Within r²SCAN+rVV10, SrPr4Pt5 [Cmcm] is found to have a largest plasma energy ħω_p along any direction of 5.04 eV and a ħω_p,max − ħω_p,min of 3.15 eV.
HfTaHg5Te [No. 129] was studied in r²SCAN+rVV10, where its largest plasma energy ħω_p along any direction equals 3.81 eV and its ħω_p,max − ħω_p,min equals 2.67 eV.
NaSr2Ni3N3 [Pmmm] was studied in r²SCAN+rVV10, where its largest plasma energy ħω_p along any direction equals 8.13 eV and its ħω_p,max − ħω_p,min equals 7.12 eV.
In10Pb3Te3 [No. 139] was studied in r²SCAN+rVV10, where its largest plasma energy ħω_p along any direction equals 5.70 eV and its ħω_p,max − ħω_p,min equals 2.68 eV.
Ni2SbTe2 [P63/mmc] was studied in r²SCAN+rVV10, where its largest plasma energy ħω_p along any direction equals 4.07 eV and its ħω_p,max − ħω_p,min equals 1.41 eV.
Within r²SCAN+rVV10, LaCuP2 [No. 129] is found to have a largest plasma energy ħω_p along any direction of 6.09 eV and a ħω_p,max − ħω_p,min of 5.11 eV.
Within r²SCAN+rVV10, PtBi2 [P31m] is found to have a largest plasma energy ħω_p along any direction of 3.99 eV and an intermediate-to-minimum plasma frequency ratio of 1.0.
Within r²SCAN+rVV10, BaRhH2 [No. 152] is found to have a largest plasma energy ħω_p along any direction of 3.99 eV and a ħω_p,max − ħω_p,min of 0.18 eV.
KLa2GeCl2 [P-3m1] was studied in r²SCAN+rVV10, where its largest plasma energy ħω_p along any direction equals 3.35 eV and its intermediate-to-minimum plasma frequency ratio equals 5.6.
BaMo3Te3 [No. 176] was studied in r²SCAN+rVV10, where its largest plasma energy ħω_p along any direction equals 3.97 eV and its anisotropy ratio of the plasma frequency (max/min) equals 5.01.
Within r²SCAN+rVV10, Hf2InC MAX phase [No. 194] is found to have a largest plasma energy ħω_p along any direction of 4.96 eV and a ħω_p,max − ħω_p,min of 2.88 eV.
LiPdPt2B [P-62m] was studied in r²SCAN+rVV10, where its largest plasma energy ħω_p along any direction equals 7.13 eV and its ħω_p,max − ħω_p,min equals 3.51 eV.
Y3Ni3Ga [Cmcm] was studied in r²SCAN+rVV10, where its largest plasma energy ħω_p along any direction equals 3.72 eV and its anisotropy ratio of the plasma frequency (max/min) equals 1.59.
Within r²SCAN+rVV10, SrHg3 [No. 127] is found to have a largest plasma energy ħω_p along any direction of 5.76 eV and a ħω_p,max − ħω_p,min of 1.06 eV.
NaAl5Ge [No. 139] was studied in r²SCAN+rVV10, where its largest plasma energy ħω_p along any direction equals 7.38 eV and its ħω_p,max − ħω_p,min equals 6.10 eV.
Within r²SCAN+rVV10, HgPt2Te2 [No. 166] is found to have a largest plasma energy ħω_p along any direction of 6.02 eV and a plasma frequency averaged over directions in the layer plane of 6.02 eV.
Pt2Be3 [No. 139] was studied in r²SCAN+rVV10, where its largest plasma energy ħω_p along any direction equals 6.46 eV and its ħω_p,max − ħω_p,min equals 2.30 eV.
Within r²SCAN+rVV10, monoclinic ThC2 is found to have a largest plasma energy ħω_p along any direction of 6.80 eV and a ħω_p,max − ħω_p,min of 3.04 eV.
Ta2Ni3 [No. 129] was studied in r²SCAN+rVV10, where its largest plasma energy ħω_p along any direction equals 4.42 eV and its ħω_p,max − ħω_p,min equals 2.11 eV.
Within r²SCAN+rVV10, β1-PdZn is found to have a largest plasma energy ħω_p along any direction of 9.23 eV and a ħω_p,max − ħω_p,min of 2.81 eV.
La2Rh2I [No. 194] was studied in r²SCAN+rVV10, where its largest plasma energy ħω_p along any direction equals 2.45 eV and its intermediate-to-minimum plasma frequency ratio equals 2.4.
Within r²SCAN+rVV10, SrInGe [No. 62] is found to have a largest plasma energy ħω_p along any direction of 5.34 eV and a ħω_p,max − ħω_p,min of 3.05 eV.
Within r²SCAN+rVV10, CaIn7N2 [No. 164] is found to have a largest plasma energy ħω_p along any direction of 5.33 eV and a ħω_p,max − ħω_p,min of 3.88 eV.